Calculated properties

EAM (force field) gives Mo<sub>3</sub>W (P2/m, #10) (uniaxial strain ε = +1.2% along [001]) a total energy per atom referenced to zero strain of 2.443 meV atom⁻¹ and an applied uniaxial stress (σ > 0 for tension) of 4.123 GPa.

DFT-r2SCAN predicts that a sheet of MgSn2O3 (+1% uniaxial strain along a shortest lattice vector) has a total energy per atom referenced to zero strain of 0.868 meV atom⁻¹ and a uniaxial stress (tension positive) of 0.895 N/m.

MACE-MPA-0 (machine-learned potential) predicts that Sr2HfTiO6 (P4/m) (-1.5% biaxial strain in the (001) plane) has a total energy per atom referenced to zero strain of 5.586 meV atom⁻¹ and a mean biaxial stress (tension positive) of -4.647 GPa.

PBE+D3(BJ) gives CdTeMoO<sub>6</sub> (P-42<sub>1</sub>m, #113) (+2% biaxial strain parallel to (001)) a total energy per atom referenced to zero strain of 5.820 meV atom⁻¹ and a mean biaxial stress (tension positive) of 3.146 GPa.

MACE-MPA-0 (machine-learned potential) gives Ti<sub>3</sub>Ba<sub>4</sub>O<sub>10</sub> (Cmce, #64) (uniaxial strain ε = +2.4% along [010]) a total energy per atom referenced to zero strain of 4.081 meV atom⁻¹ and an applied uniaxial stress (σ > 0 for tension) of 3.693 GPa.

DFT-PBE gives Cd3SeTe2 (P3m1) (-0.5% uniaxial strain along [1-100]) a total energy per atom referenced to zero strain of 0.136 meV atom⁻¹ and an applied uniaxial stress (σ > 0 for tension) of -0.191 GPa.

DFT-PBE gives Pd6GeSi2 (P-6) (+3% biaxial strain in the (0001) plane, other dimensions held) a total energy per atom referenced to zero strain of 26.02 meV atom⁻¹ and a mean biaxial stress (tension positive) of 8.652 GPa.

MACE-MPA-0 (machine-learned potential) gives ZrO<sub>2</sub> (zirconium dioxide) (P4<sub>2</sub>/nmc, #137) (uniaxial strain ε = +3.6% along [110]) a total energy per atom referenced to zero strain of 17.72 meV atom⁻¹ and an applied uniaxial stress (σ > 0 for tension) of 13.34 GPa.

MACE-MPA-0 (machine-learned potential) predicts that SnGe2SiO8 (Cmmm) (-1.5% uniaxial strain along [100], other dimensions held) has a total energy per atom referenced to zero strain of 3.231 meV atom⁻¹ and an applied uniaxial stress (σ > 0 for tension) of -7.092 GPa.

PBE+D3(BJ) predicts that Bi3Te2Se (P3m1) (-2.4% biaxial strain in the (0001) plane) has a total energy per atom referenced to zero strain of 8.130 meV atom⁻¹ and a mean biaxial stress (tension positive) of -1.723 GPa.

DFT-PBE predicts that YTaO<sub>4</sub> (yttrium tantalate) (P2<sub>1</sub>, #4) (+2.4% biaxial strain parallel to (001)) (remark: doubtful: it includes the strain energy of another functional's geometry) has a total energy per atom referenced to zero strain of 1.797 meV atom⁻¹.

GFN1-xTB (tight binding) predicts that AlGa<sub>5</sub>N<sub>6</sub> (P3m1, #156) (-1% biaxial strain parallel to (0001)) has a total energy per atom referenced to zero strain of 1.744 meV atom⁻¹ and a mean biaxial stress (tension positive) of -2.217 GPa.